r2SCAN+rVV10 predicts that HfCl4 adsorbed on a full inhibitor layer of dichlorodimethylsilane (bound by SiMe2Cl2 + H* → SiC2H6Cl* + HCl; 3.3 per nm²) on amorphous HfO$_2$ with 6.7 OH/nm² (1.19 nm² supercell) (remark: one patch of a glass that a learned potential made) has a nearest-neighbour distance from the molecule's Hf to inhibitor Cl of 2.82 Å, a z(Hf, precursor) − z(top heavy atom, undisturbed layer) of -0.4 Å and a net QTAIM (Bader) charge of the adsorbed species of -0.04 e.
optB88-vdW//r2SCAN+rVV10 gives the reaction N-H* + Ru(EtCp)2 → N-Ru(EtCp)* + EtCpH (Ru(EtCp)2 = bis(ethylcyclopentadienyl)ruthenium) at a full inhibitor layer of (3-aminopropyl)triethoxysilane (bound by APTES → SiC9H22NO3* + H*; 1.7 per nm²) on NH$_2$/NH-terminated amorphous Si$_3$N$_4$ (4.3 NH$_2$/nm², 4.3 NH/nm²) (1.16 nm² supercell) (remark: not checked against measurements; its edge-sharing tetrahedra may be unusually reactive; one patch of a glass that a learned potential made; the reference layer relaxed to a lower form; the slab has a lower form) an energy change of reaction from isolated reactants to adsorbed products of 1.15 eV.
r2SCAN+rVV10 gives the reaction Mo(cht)(CO)2* + H2 → MoH(CO)2(cht·H)* (with further changes of bonds) on product state of Mo(cht)(CO)$_3$ → Mo(cht)(CO)$_2$* + CO on amorphous Ta$_2$O$_5$ with 4.7 OH per nm² (1.27 nm² supercell) (remark: not checked against measurements; one patch of a glass that a learned potential made; other bonds change too; the slab has a lower form) an energy change of reaction from isolated reactants to adsorbed products of 0.41 eV.
transition-state theory on r2SCAN+rVV10 gives the reaction HfCl4 → HfCl3* + Cl* at a full inhibitor layer of aniline (bound by aniline → C6H6N* + ½ H2; 4.5 per nm²), less one molecule per cell, on TiN(100) (clean surface) (supercell area 1.78 nm², p$_{gas}$ = 10 Pa) (remark: not checked against measurements; from a constrained structure, not a true saddle; the top may be a constrained point on the way into the layer; with estimated vibrations) a base-10 logarithm of the reverse rate coefficient in s⁻¹ at 250 °C of -11.8 and a log10 of the reaction probability at 250 °C of -3.3.
transition-state theory on optB88-vdW//r2SCAN+rVV10 predicts that the reaction O-[C3H9Si]* + GaCl3 → O-GaCl2* + [C3H9Si]Cl at a full inhibitor layer of (dimethylamino)trimethylsilane (bound by SiMe3(NMe2) + H* → SiC3H9* + C2H7N; 2.8 per nm²) on amorphous SiO2 with 4.1 OH per nm² (1.45 nm² cell, gas at 10 Pa) (remark: not checked against measurements; one patch of a glass that a learned potential made; the slab has a lower form; with estimated vibrations) has a log10 of the rate constant from the adsorbed state in s⁻¹ at 250 °C of -2.3.
rev-vdW-DF2//r2SCAN+rVV10 gives H2 adsorbed on a full inhibitor layer of 1-octanethiol (bound by OctSH + OH* → C8H17S* + H2O; 4.5 per nm²) on amorphous Al2O3 with 7.2 OH per nm² (1.11 nm² cell) (remark: r2SCAN+rVV10 missed its lab check on layers' densities and losses; one patch of a glass that a learned potential made; the slab has a lower form) an adsorption energy for molecular (undissociated) adsorption, negative if favourable of -0.04 eV.
r2SCAN+rVV10 gives the reaction Ru(EtCp)2 → C14H17Ru* + H* (by C-H scission; Ru(EtCp)2 = bis(ethylcyclopentadienyl)ruthenium) on Co(0001) slab carrying a complete H adlayer in the fcc hollows (0.84 nm² supercell) (remark: this method missed its lab check on barriers; crowded by its periodic images) a transition-state energy relative to the adsorbed state of 1.98 eV and an apparent barrier (transition state vs. separated reactants) of 1.01 eV.
r2SCAN+rVV10 predicts that the reaction MoOCl3* + H2 → MoHOCl2* + HCl on amorphous WO$_3$ with 4.1 OH/nm² (native-oxide model for W) after O-H* + MoOCl$_4$ → O-MoOCl$_3$* + HCl (1.46 nm² supercell) (remark: one patch of a glass that a learned potential made; the precursor's own reaction is doubtful; the reference surface relaxed to a lower form) has a net Bader charge of the reacting Mo atom at the TS of 2.44 e and a net Bader charge of the reacting Cl atom at the TS of -0.36 e.
HSE06-D3(BJ)//r2SCAN+rVV10 predicts that the reaction O-H* + MoCl5 → O-MoCl4* + HCl at a full inhibitor layer of (dimethylamino)trimethylsilane (bound by SiMe3(NMe2) + H* → SiC3H9* + C2H7N; 2.7 per nm²), less one molecule per cell, on amorphous MoO$_3$ surface bearing 4.1 OH groups per square nanometer, a model of the native oxide on Mo metal (1.46 nm² supercell) (remark: not checked against measurements; from a constrained structure, not a true saddle; one patch of a glass that a learned potential made; the products lie above the transition state) has an apparent barrier (transition state vs. separated reactants) of -0.34 eV and an E$_{TS}$(inhibited) − E$_{TS}$(uninhibited), each at its best site of -0.22 eV.
optB88-vdW//r2SCAN+rVV10 predicts that bis(acetylacetonato)dioxomolybdenum adsorbed on a full inhibitor layer of (dimethylamino)trimethylsilane (bound by SiMe3(NMe2) → SiC5H14N* + ½ H2; 2.0 per nm²), less one molecule per cell, on clean W(110) (1.48 nm² supercell) (remark: not checked against measurements) has an adsorption energy for molecular (undissociated) adsorption, negative if favourable of -4.69 eV.
transition-state theory on r2SCAN+rVV10 gives the reaction Hf(MeCp)2Me2 → C14H19Hf* + H* (by C-H scission; Hf(MeCp)2Me2 = dimethylbis(methylcyclopentadienyl)hafnium) at a full inhibitor layer of aniline (bound by aniline → C6H6N* + ½ H2; 1.9 per nm²), less one molecule per cell, on clean Ru(0001) (supercell area 1.57 nm², p$_{gas}$ = 10 Pa) (remark: not checked against measurements; with estimated vibrations) a log10 of the prefactor of the reaction from the adsorbed state in s⁻¹ at 250 °C of 12.6, a log10 of the rate constant from the adsorbed state in s⁻¹ at 250 °C of 8.9, a base-10 logarithm of the reverse rate coefficient in s⁻¹ at 250 °C of 11.0 and a log10 of the reaction probability at 250 °C of 0.0.
transition-state theory on optB88-vdW//r2SCAN+rVV10 gives the reaction O-H* + Hf(NMe2)4 → O-Hf(NMe2)3* + HNMe2 (Hf(NMe2)4 = tetrakis(dimethylamido)hafnium) at a full inhibitor layer of butanethiol (bound by BuSH + OH* → C4H9S* + H2O; 5.8 per nm²), less one molecule per cell, on hydroxylated hexagonal La$_2$O$_3$(0001) (10.0 OH/nm²) (supercell area 1.20 nm², p$_{gas}$ = 10 Pa) (remark: not checked against measurements; from a constrained structure, not a true saddle; the final products' energy is unknown; the slab has a lower form; the surface has many forms, and lower ones may exist; with estimated vibrations) a log10 of the site-normalised net rate (s⁻¹) at 150 °C, parallel reactions not considered of -60.4, a log10 of the site-normalised net rate (s⁻¹) at 250 °C, parallel reactions not considered of -50.4 and a log10 of the site-normalised net rate (s⁻¹) at 350 °C, parallel reactions not considered of -43.6.
transition-state theory on optB88-vdW//r2SCAN+rVV10 gives the reaction HfCp(NMe2)3 → Hf(C5H5)(NMe2)2* + NMe2* (HfCp(NMe2)3 = (cyclopentadienyl)tris(dimethylamido)hafnium) on clean Cu(100) (supercell area 1.01 nm², p$_{gas}$ = 10 Pa) (remark: r2SCAN+rVV10 missed its lab check on sticking probabilities; crowded by its periodic images) a base-10 logarithm of the reverse rate coefficient in s⁻¹ at 250 °C of 2.8.
transition-state theory on HSE06-D3(BJ)//r2SCAN+rVV10 predicts that tricarbonyl(trimethylenemethane)ruthenium adsorbed on a full inhibitor layer of 3-hexyne (bound by hexyne + H* → C6H11*; 2.8 per nm²) on wurtzite CoO(0001) with 5.7 bridging OH per nm² (a model of cobalt's native oxide) (1.40 nm² cell, gas at 10 Pa) (remark: not checked against measurements; with estimated vibrations) has a log10 θ$_{eq}$ of the intact molecule at 250 °C, neglecting reactions of -10.9.
rev-vdW-DF2//r2SCAN+rVV10 predicts that H2 adsorbed on Cu2O(100) with 5.6 bridging OH per nm² (a model of copper's native oxide), carrying the product of MoCp2H2 → MoH(C5H5)2* + H* (1.43 nm² cell) (remark: not checked against measurements) has an adsorption energy for molecular (undissociated) adsorption, negative if favourable of -0.08 eV.
r2SCAN+rVV10 gives the reaction Ge-H* + MoO2Cl2 → Ge-MoO2Cl* + HCl on Si$_{0.5}$Ge$_{0.5}$(100) with OH on each dimer's Si and H on its Ge, on alternate sides of the row (1.22 nm² supercell) (remark: this method missed its lab check on barriers; a lower path may exist; one random arrangement of the alloy) an apparent barrier (transition state vs. separated reactants) of 0.23 eV.